DFT results

HISS run on CdZnS2(010) surface [Pna21, #33], 11.9 Å thick film finished: ionization energy = 7.13 eV
HSE06 run on LiBa2AgP2(11-20) surface [P-6m2, #187], 11.1 Å thick film finished: ionization energy = 3.51 eV
PBEsol run on Cu2HfSSe2 [C2/m], (001) surface, 6.6 Å film finished: ionization energy = 4.33 eV
rVV10 run on NiC4N2H8O4 [C2/m], sheet, 1 layer finished: ionization energy = 5.08 eV
HSE06 run on ScBiO3 [P21/c], (001) surface, 11.3 Å film finished: ionization energy = 6.12 eV
HISS run on Cs3F2Cl(10-10) surface [P-3m1, #164], 11.4 Å thick film finished: ionization energy = 6.95 eV
LDA run on Cu2CrSe4, sheet finished: ionization energy = 5.14 eV
HSE06 run on Bi5SbS3Te6, two-dimensional (2D) nanosheet (remark: doubtful) finished: ionization energy = 5.54 eV
HISS run on o-silicon diphosphide [Pnma, #62], two-dimensional (2D) nanosheet, 2 ML finished: ionization energy = 6.34 eV
r2SCAN+D3(BJ) run on copper niobate(100) surface [P-1, #2], 3.6 Å thick film (remark: not the ground state) finished: ionization energy = 6.38 eV
HSE06 run on Ca2O2Cl3 [C2/m], (010) surface, 8.0 Å film finished: ionization energy = 6.55 eV
vdW-DF-cx run on Rb2CdF2Cl2, (100)-oriented film, slab thickness of about 9 Å, surface indexed in the ordered cell finished: ionization energy = 6.05 eV
HSE06 run on Ba2SiO2S2 [P21/m], (010) surface, 12.1 Å film finished: ionization energy = 5.97 eV
HSE12 run on MgV2Cl6 [C2/m, #12], two-dimensional (2D) nanosheet, thickness 1 layer (remark: not the ground state) finished: ionization energy = 6.93 eV
r2SCAN run on TiMo2SiC4(11-20) surface [P3m1, #156], 8.3 Å thick film finished: ionization energy = 4.23 eV
LDA run on Sn5S6Se4 [C2/m, #12], two-dimensional (2D) nanosheet, 2 ML finished: ionization energy = 6.35 eV